Simulation summary

When monoclinic AsIn<sub>4</sub>P<sub>2</sub>Sb (space group #5) is calculated with r²SCAN+rVV10, the net spin moment is 0.00 μ_B/atom.
When the (331) facet of cubic TiW<sub>3</sub> (space group #225) is calculated with r2SCAN, the surface energy γ is 3.25 J/m2.
When CsAgTe (space group C2/m) is calculated with r²SCAN+rVV10, the shear modulus is 8 GPa and the Young's modulus is 22 GPa.
When monoclinic AsBiS<sub>3</sub> (space group #14) is calculated with r²SCAN+rVV10, the mean atomic volume is 24.3 Å³ per atom.